{"compound": "a-Ga2O3", "system": "Ga atom (bonded to 5 O; to 6 O without the defect; 2.10 Å from the defect) at an O vacancy (charge +2; the missing O was bonded to 4 Ga; nearest metals Ga at 2.1 Å, Ga at 2.2 Å, Ga at 2.3 Å, Ga at 2.5 Å and Ga at 3.4 Å)", "method": "HSE06 on r2SCAN geometries", "remark": "such values missed their lab check; a learned potential made the glass", "⁷¹Ga quadrupole coupling constant (C_Q) [MHz]": 18.5}
{"compound": "amorphous indium gallium oxide with an atomic In:Ga ratio of 1:5", "system": "Ga atom (bonded to 4 O; 3.75 Å from the defect) at an O vacancy (charge 0; the missing O was bonded to 3 Ga; nearest metals Ga at 1.5 Å, Ga at 2.0 Å, Ga at 2.1 Å, In at 3.5 Å and Ga at 3.7 Å)", "method": "LAK on r2SCAN geometries", "remark": "such values missed their lab check; a learned potential made the glass", "⁷¹Ga quadrupole coupling constant (C_Q) [MHz]": 25.1}
{"compound": "a-InGaZnO (In:Ga:Zn = 1:4:1)", "system": "Ga atom (bonded to 4 O; 2.97 Å from the defect) at interstitial H (charge -1; as a hydroxyl; nearest metals Ga at 2.5 Å, Zn at 2.7 Å, In at 2.7 Å, Ga at 3.0 Å and In at 3.0 Å)", "method": "DFT (r2SCAN)", "remark": "such values missed their lab check; a learned potential made the glass; it may ionize in a larger cell; metals trap two of the electrons, and in HSE06 such forms are almost never as stable as charge +1; includes a lasting rearrangement of the glass", "⁷¹Ga quadrupole coupling constant (C_Q) [MHz]": 13.8, "quadrupole asymmetry parameter η": 0.52}
{"compound": "amorphous gallium zinc oxide with an atomic Ga:Zn ratio of 5:1", "system": "Ga atom (bonded to 4 O; 3.89 Å from the defect) at interstitial H (charge -1; as H on metal; nearest metals Ga at 1.5 Å, Zn at 2.1 Å, Ga at 2.5 Å, Ga at 2.8 Å and Ga at 2.9 Å)", "method": "LAK on r2SCAN geometries", "remark": "such values missed their lab check; a learned potential made the glass; usually not the lowest form at this charge; the sign means little, as η is near 1", "⁷¹Ga quadrupole coupling constant (C_Q) [MHz]": 21.1}
{"compound": "amorphous gallium zinc oxide with an atomic Ga:Zn ratio of 2:1", "system": "Ga atom (bonded to 4 O; 3.09 Å from the defect) at an O vacancy holding one H (charge -1; as H on metal; the missing O was bonded to 3 Ga; nearest metals Ga at 1.7 Å, Ga at 1.8 Å, Ga at 2.2 Å, Zn at 2.9 Å and Ga at 3.1 Å)", "method": "LAK on r2SCAN geometries", "remark": "such values missed their lab check; a learned potential made the glass; metals trap two of the electrons", "⁷¹Ga quadrupole coupling constant (C_Q) [MHz]": -8.6}
{"compound": "amorphous indium gallium oxide with an atomic In:Ga ratio of 1:2", "system": "Ga atom (bonded to 4 O; to 5 O without the defect; 2.47 Å from the defect) at interstitial H (charge -1; as a hydroxyl; nearest metals Ga at 2.4 Å, Ga at 2.5 Å, Ga at 2.5 Å, In at 2.9 Å and Ga at 3.2 Å)", "method": "DFT (r2SCAN)", "remark": "such values missed their lab check; a learned potential made the glass; metals trap two of the electrons, and in HSE06 such forms are almost never as stable as charge +1; the sign means little, as η is near 1", "⁷¹Ga quadrupole coupling constant (C_Q) [MHz]": 16.5, "quadrupole asymmetry parameter η": 0.98}
{"compound": "amorphous indium gallium oxide with an atomic In:Ga ratio of 2:1", "system": "Ga atom (bonded to 5 O at 1.85 to 2.18 Å), defect-free, quenched sample 5", "method": "DFT (r2SCAN)", "remark": "such values missed their lab check; a learned potential made the glass", "⁷¹Ga quadrupole coupling constant (C_Q) [MHz]": 19.6, "quadrupole asymmetry parameter η": 0.13}
{"compound": "amorphous gallium zinc oxide with an atomic Ga:Zn ratio of 1:1", "system": "Ga atom (bonded to 4 O; 3.70 Å from the defect) at interstitial H (charge -1; as H on metal; nearest metals Zn at 1.6 Å, Zn at 1.7 Å, Ga at 3.2 Å, Ga at 3.2 Å and Ga at 3.5 Å)", "method": "DFT (r2SCAN)", "remark": "such values missed their lab check; a learned potential made the glass; usually not the lowest form at this charge; includes a lasting rearrangement of the glass", "⁷¹Ga quadrupole coupling constant (C_Q) [MHz]": 5.8, "quadrupole asymmetry parameter η": 0.77}
{"compound": "a-InGaZnO (In:Ga:Zn = 1:2:1)", "system": "Ga atom (bonded to 5 O at 1.88 to 2.02 Å), defect-free, quenched sample 8", "method": "HSE06 on r2SCAN geometries", "remark": "such values missed their lab check; a learned potential made the glass", "⁷¹Ga quadrupole coupling constant (C_Q) [MHz]": -15.6}